Sr$_2$Fe$_2$BiPN [Cm, monoclinic]; PBEsol; average nearest-neighbor distance at the 3-coordinate P site: 2.265 Å
CsKPH$_5$ [Cm, monoclinic]; HSE06; average nearest-neighbor distance at the 3-coordinate P site: 1.438 Å
P4Se2S3 [C2/c]; r²SCAN+D3(BJ); average nearest-neighbor distance at the 3-coordinate P site: 2.223 Å
PS$_2$ [C2, monoclinic]; HSE06+D3; average nearest-neighbor distance at the 3-coordinate P site: 2.123 Å